Simulation summary

## Y-Mg-Pt-Cu compound Y₃Mg₃Pt₂Cu [No. 189]
r2SCAN results
Eliashberg coupling constant λ: 0.45
partial λ of the lowest three phonon branches relative to λ_tot: 22 %
superconducting critical temperature Tc: 0.45 K
superconducting Tc from anisotropic theory: 0.48 K
Tc (McMillan): 0.53 K
Allen–Dynes Tc: 0.53 K

## hafnium copper germanide (Hf₃Cu₄Ge₂) [No. 189]
r2SCAN results
Eliashberg coupling constant λ: 0.34
partial λ of the lowest three phonon branches relative to λ_tot: 19 %
superconducting critical temperature Tc: 0.00 K
superconducting Tc from anisotropic theory: 0.10 K
electronic specific heat coefficient γ including electron-phonon enhancement: 11 mJ/(K² mol of formula units)
N(EF) for both spins: 0.37 per eV per atom

## Li-Ca-Pb compound LiCaPb [No. 187]
r2SCAN results
Eliashberg coupling constant λ: 0.30
partial λ of the lowest three phonon branches relative to λ_tot: 25 %
superconducting critical temperature Tc: 0.00 K
superconducting Tc from anisotropic theory: 0.00 K
electronic specific heat coefficient γ including electron-phonon enhancement: 2.9 mJ/(K² mol of formula units)
N(EF) for both spins: 0.32 per eV per atom

## α-Ta5Si3 [I4/mcm]
r2SCAN results
Eliashberg coupling constant λ: 0.44
partial λ of the lowest three phonon branches relative to λ_tot: 16 %
superconducting critical temperature Tc: 0.57 K
superconducting Tc from anisotropic theory: 0.62 K
Tc (McMillan): 0.65 K
Allen–Dynes Tc: 0.66 K

## CaPdPb [P-62m]
PBEsol+SOC results
Eliashberg coupling constant λ: 0.32
partial λ of the lowest three phonon branches relative to λ_tot: 32 %
superconducting critical temperature Tc: 0.00 K
superconducting Tc from anisotropic theory: 0.00 K
electronic specific heat coefficient γ including electron-phonon enhancement: 3.6 mJ/(K² mol of formula units)
N(EF) for both spins: 0.39 per eV per atom

## Y-Rh-Sn compound Y₄Rh₇Sn₆ [No. 229]
PBEsol+SOC results
Eliashberg coupling constant λ: 0.33
partial λ of the lowest three phonon branches relative to λ_tot: 9 %
superconducting critical temperature Tc: 0.00 K
superconducting Tc from anisotropic theory: 0.00 K
electronic specific heat coefficient γ including electron-phonon enhancement: 29 mJ/(K² mol of formula units)
N(EF) for both spins: 0.55 per eV per atom

## LaRh2Sn2 [P4/nmm]
r2SCAN results
Eliashberg coupling constant λ: 0.54
partial λ of the lowest three phonon branches relative to λ_tot: 29 %
superconducting critical temperature Tc: 1.0 K
superconducting Tc from anisotropic theory: 1.1 K
Tc (McMillan): 1.2 K
Allen–Dynes Tc: 1.2 K

## MnNi4 [Immm]
PBEsol results
electron-phonon coupling strength in the minority spin channel: 0.35
minority-spin transport electron-phonon coupling constant: 0.41

## Tb-Au-Al compound TbAu₂Al₂ [No. 129]
r2SCAN results
Eliashberg coupling constant λ: 0.46
partial λ of the lowest three phonon branches relative to λ_tot: 21 %
superconducting Tc without 4f moments: 0.47 K
anisotropic superconducting Tc neglecting 4f magnetic moments: 0.52 K
McMillan estimate of Tc with the 4f electrons treated as non-magnetic: 0.55 K
critical temperature Tc from the Allen–Dynes formula with the 4f electrons treated as nonmagnetic: 0.56 K

## Hf-Al compound Hf₄Al₃ [No. 191]
PBEsol+SOC results
Eliashberg coupling constant λ: 0.23
partial λ of the lowest three phonon branches relative to λ_tot: 18 %
superconducting critical temperature Tc: 0.00 K
superconducting Tc from anisotropic theory: 0.00 K
electronic specific heat coefficient γ including electron-phonon enhancement: 7.7 mJ/(K² mol of formula units)
N(EF) for both spins: 0.38 per eV per atom

## Fe6Ga2B [P-62m]
PBEsol results
electron-phonon coupling strength in the minority spin channel: 1.13
minority-spin transport electron-phonon coupling constant: 1.07

## Y-Au-Ga-Al compound Y₂Au₃GaAl₄ [No. 115]
PBEsol+SOC results
Eliashberg coupling constant λ: 0.42
partial λ of the lowest three phonon branches relative to λ_tot: 28 %
superconducting critical temperature Tc: 0.29 K
superconducting Tc from anisotropic theory: 0.32 K
Tc (McMillan): 0.36 K
Allen–Dynes Tc: 0.37 K